Computed values

PBEsol run on MgLa2SiO6 [R-3], -3.6% biaxial strain in the (0001) plane, other dimensions held (remark: doubtful) finished: hole mass (harmonic mean over directions) = 1.717 m_e
PBEsol run on MoNi4 [I4/m] finished: energy of formation = -0.1 eV per atom
PBEsol run on Cs3SO4H [P-43m, No. 215], uniaxial strain ∥ [111]: +2%, transverse dimensions constant finished: hole mass (harmonic mean over directions) = 0.517 m_e, energy relative to the unstrained cell = 0.645 meV/atom, uniaxial stress, positive in tension = 0.674 GPa
CAM-B3LYP run on Zn4O3Se [I-42m] finished: volume = 14 Å³ per atom